Simulation summary

formula & symmetry & theory & calculated E$_g$ (direct) [eV] \\
\hline
PbCdK$_2$ & Cmcm & HSE06 & 0.43 \\
Fe$_2$P$_2$O$_7$ (iron(II) pyrophosphate) & C2/m & r2SCAN+U & 3.24 \\
PtK$_2$Rb$_2$Se$_5$ & Pmma & HSE06 & 1.98 \\
hexagonal rubidium hexafluoromanganate(IV) & - & PBE & 2.82 \\
Ba2AuBi & I4/mmm & HSE06 & 0.71 \\
Ra2BaTiS5 & Fmmm & HSE06 & 2.34 \\
hexagonal bromide of Millon's base & - & HSE06 & 1.66 \\
ThRaBr$_6$ & R-3 & HSE06 & 5.02 \\